First-principles data

Formula; Symmetry; Case; Method; Result; measured
ScHf₄Ir₃Pt₂Sn₂Bi₂Te; Imm2, No. 44; -; r2SCAN; "density 12.86 g/cm³; energy above competing phases 37 meV/atom"; -
Au₂S (aurous sulfide); Pn3̄m, No. 224; -; r2SCAN+rVV10; "density 9.78 g/cm³; cohesive energy 3.60 eV/atom"; density = 11 g/cm³ (cubic, 298 K)
Ni₃BeB₂; Fmm2, No. 42; -; r2SCAN; "density 7.01 g/cm³; cohesive energy 5.33 eV/atom; states at Fermi level 0.335 per eV per atom"; -
NiPdP₄; P2/m, No. 10; -; PBEsol; "density 5.46 g/cm³; energy above competing phases 41 meV/atom; states at Fermi level 0.23 per eV per atom"; -
Ta₂MnB₂; P4/mbm, No. 127; -; r2SCAN; "density 13.01 g/cm³; energy above competing phases 10 meV/atom; cohesive energy 7.00 eV/atom; states at Fermi level 0.41 per eV per atom"; -
Na₂ZnSnGe₄; I4̄2d, No. 122; -; r2SCAN; "density 4.84 g/cm³; cohesive energy 2.92 eV/atom"; -
MgSn₂S₄; Fd3̄m, No. 227; -; r2SCAN; "density 3.91 g/cm³; energy above competing phases 151 meV/atom; cohesive energy 3.54 eV/atom; states at Fermi level 0.64 per eV per atom"; -
Ge₃Te₂Se; P3m1, No. 156; -; r2SCAN+rVV10; "density 5.95 g/cm³; energy above competing phases 45 meV/atom; cohesive energy 3.40 eV/atom"; -
Cu₂Ta₃NbO₁₁; P2₁, No. 4; -; r2SCAN+U; "density 7.44 g/cm³; energy above competing phases 28 meV/atom"; -
MgPd₃O₆; Cmmm, No. 65; -; r2SCAN+rVV10; "density 6.72 g/cm³; energy above competing phases -46 meV/atom; cohesive energy 4.31 eV/atom"; -
Tl5VO5; P1; -; r2SCAN+rVV10; "density 8.71 g/cm³; energy above competing phases 18 meV/atom; cohesive energy 4.21 eV/atom"; -
K₂Cd₂Te₃; C2/c, No. 15; -; r2SCAN+rVV10; "density 4.54 g/cm³; energy above competing phases 2 meV/atom; cohesive energy 2.60 eV/atom"; -
SrZnGaSi₅As₂; P3m1, No. 156; -; r2SCAN; "density 3.90 g/cm³; energy above competing phases 118 meV/atom; cohesive energy 3.80 eV/atom; states at Fermi level 0.13 per eV per atom"; -
Ag (elemental silver); Pnnm, No. 58; -; r2SCAN; "density 10.27 g/cm³; energy above competing phases 24 meV/atom; cohesive energy 2.85 eV/atom; states at Fermi level 0.27 per eV per atom"; Ag (Fm-3m): density = 10.5 g/cm³ (pure), cohesive energy = 2.95 eV per atom (0 K)
CsInO₂; Pnma, No. 62; -; r2SCAN; "density 5.52 g/cm³; energy above competing phases 60 meV/atom; cohesive energy 3.81 eV/atom"; -
TiWGe2Si2; F222; -; r2SCAN; "density 8.21 g/cm³; energy above competing phases 158 meV/atom; cohesive energy 5.18 eV/atom; states at Fermi level 0.32 per eV per atom"; -
Cs₂SnH₆; Fm3̄m, No. 225; -; r2SCAN; "density 3.63 g/cm³; cohesive energy 2.17 eV/atom"; -
Zr₅S₈; R3̄m, No. 166; -; r2SCAN; "density 4.30 g/cm³; energy above competing phases -5 meV/atom; cohesive energy 5.86 eV/atom; states at Fermi level 0.36 per eV per atom"; -
Mg3Sb; Pm-3m; no spin; r2SCAN; "density 3.61 g/cm³; cohesive energy 2.11 eV/atom; states at Fermi level 0.374 per eV per atom"; -
NaWO₂N; C2/c, No. 15; -; r2SCAN+rVV10; "density 5.74 g/cm³; energy above competing phases 66 meV/atom; cohesive energy 5.75 eV/atom"; -
NaCaBi; F4̄3m, No. 216; -; r2SCAN; "density 4.31 g/cm³; energy above competing phases 12 meV/atom; cohesive energy 2.64 eV/atom"; -
NaAg2TaSeS3; Pmn21; -; r2SCAN+rVV10; "density 4.98 g/cm³; energy above competing phases 64 meV/atom; cohesive energy 4.20 eV/atom"; -
Tb2ScSe3; P-3m1; -; r2SCAN; "density 7.30 g/cm³; energy above competing phases 19 meV/atom; states at Fermi level 0.51 per eV per atom"; -
WC-type molybdenum mononitride; -; -; r2SCAN; "density 9.06 g/cm³; energy above competing phases 138 meV/atom; cohesive energy 5.61 eV/atom; states at Fermi level 0.53 per eV per atom"; MoN (hexagonal): density = 9.18 g/cm³ (theoretical density)